Q: What does r²SCAN molecular dynamics give for one impact of a neutral 25 eV Ar atom on freestanding graphene (incidence: normal, impact parameters: 0.76 Å and 0.86 Å (two first-layer C atoms), slab temperature: 0 K, depth origin: topmost host atom, positive downward) (remark: one trajectory, not a mean)?
A: The depth of the projectile at t = 1.2 fs is -3.32 Å, the depth of the projectile at t = 7.1 fs is -2.67 Å, the depth of the projectile at t = 13.1 fs is -2.02 Å, the depth of the projectile at t = 20 fs is -1.39 Å, the depth of the projectile at t = 23.6 fs is -1.15 Å and the depth of the projectile at t = 46.2 fs is -0.90 Å.

Task: estimate the r²SCAN molecular dynamics result for one impact of a neutral 25 eV He atom on clean W(100) (incidence: normal, impact parameters: 1.21 Å and 1.58 Å (two first-layer W atoms), slab temperature: 0 K, depth origin: topmost host atom, positive downward) (remark: the slab is thin for this impact; one trajectory, not a mean).
Answer: depth of the projectile at t = 12.8 fs 0.56 Å, depth of the projectile at t = 15.2 fs 1.19 Å, depth of the projectile at t = 54.7 fs 8.28 Å, depth of the projectile at t = 69.3 fs 7.34 Å, depth of the projectile at t = 106.1 fs 9.18 Å and depth of the projectile at t = 210.7 fs 8.88 Å

Task: estimate the r²SCAN molecular dynamics result for one impact of a neutral 25 eV Ar atom on Si(100)-(2×1), with one H on each dimer atom, after adding 5.1 HF per nm² (normal incidence, aimed 0.1 Å from the highest Si atom, on a line passing 1.17 Å from H 1.0 Å above the top and 1.29 Å from H 0.5 Å above the top, slab at 0 K, depth measured below the host's highest atom, negative above it) (remark: one trajectory, not a mean).
Answer: depth of the projectile at t = 60.7 fs -0.79 Å, depth of the projectile at t = 100.8 fs -0.61 Å, depth of the projectile at t = 181.4 fs -0.36 Å, depth of the projectile at t = 262.3 fs -0.71 Å, depth of the projectile at t = 302.6 fs -1.10 Å and depth of the projectile at t = 384 fs -2.08 Å

Q: What does r²SCAN molecular dynamics give for one impact of a neutral 15 eV Ar atom on bare amorphous InGaZnO4 (incident along the normal, aimed at a point 0.1 Å from the middle of the widest gap between the top atoms, on a line that passes 1.13 Å from O 1.8 Å below the top and 1.83 Å from Zn 2.4 Å below the top, slab at 0 K, depths below the host's highest atom, negative above it) (remark: one trajectory, not a mean; a learned potential made the glass)?
A: The depth of the projectile at t = 58 fs is 2.08 Å, the depth of the projectile at t = 87.4 fs is 2.56 Å, the depth of the projectile at t = 165.4 fs is 1.11 Å, the depth of the projectile at t = 228.4 fs is -0.44 Å and the depth of the projectile at t = 270.4 fs is -1.46 Å.